Computed values

PBEsol run on 15R-SiC in R3m, W substituting for Si (site 4 of 5), 1 in 35 finished: substitutional energy = 4.65 eV
r²SCAN+D3(BJ)+SOC run on ZnAs2 in P21/c, Cd substituting for Zn (site 1 of 2), 1 in 16 (remark: doubtful: it includes the strain energy of another functional's geometry) finished: substitutional energy = 0.55 eV
r²SCAN+SOC run on Pb4S2SeTe in R-3m, bismuth replacing lead (Bi_Pb) (next to 3 S and 3 Se), 1 in 16 finished: substitutional energy = 0.86 eV
SevenNet-0 (machine-learned potential) run on CaRuCoSi2 in I-4m2, Pt substituting for Co, 1 in 5 finished: substitutional energy = -1.07 eV
PBEsol run on diplatinum silicide in P31m, scandium replacing platinum (Sc_Pt) (4-fold site), 1 in 18 finished: substitutional energy = -0.04 eV
HSE06 run on Y2RhPd in P4/mmm, Ni substituting for Pd, 1 in 8 finished: substitutional energy = 1.39 eV
rev-vdW-DF2 run on CaLaPd5P2 in P4/mmm, zirconium replacing lanthanum (Zr_La), 1 in 4 (remark: doubtful: it includes the strain energy of another functional's geometry) finished: substitutional energy = 1.83 eV
PBEsol run on MgZn5Te6 in P3m1, aluminum replacing zinc (Al_Zn) (site 2 of 5), 1 in 15 finished: substitutional energy = 1.05 eV
SevenNet-l3i5 (machine-learned potential) run on Ni4Cu3Al in Pmm2, tin replacing aluminum (Sn_Al), 1 in 4 finished: substitutional energy = 1.39 eV
WC run on magnesium orthosilicate in P-3m1, gallium replacing silicon (Ga_Si), 1 in 6 (remark: doubtful: it includes the strain energy of another functional's geometry) finished: substitutional energy = 5.45 eV
OFR2 run on Hf3Ta2NbC6 in P3m1, vanadium replacing tantalum (site 1 of 2), 1 in 6 (remark: doubtful: it includes the strain energy of another functional's geometry) finished: substitutional energy = 0.72 eV
PET-MAD-S 1.6 (machine-learned potential) run on Fr4TlF5 in I4, chlorine replacing fluorine (Cl_F) (5-fold site), 1 in 15 finished: substitutional energy = 1.74 eV
PBEsol run on CaZrTeO6 in P312, hydrogen replacing oxygen (H_O), 1 in 18 finished: substitutional energy = 3.94 eV
SOGGA run on CuIn2Bi2 in C2/c, magnesium replacing indium (Mg_In), 1 in 12 (remark: doubtful: it includes the strain energy of another functional's geometry) finished: substitutional energy = -0.21 eV
SG4 run on ordered Sn0.5Ge0.5Te in C2, antimony replacing tin (Sb_Sn) (site 2 of 3), 1 in 9 (remark: doubtful: it includes the strain energy of another functional's geometry) finished: substitutional energy = 0.73 eV
BEEF-vdW run on TiPt2Se3Te3 in P3m1, I substituting for Te (site 1 of 3), 1 in 12 (remark: doubtful: it includes the strain energy of another functional's geometry) finished: substitutional energy = 0.37 eV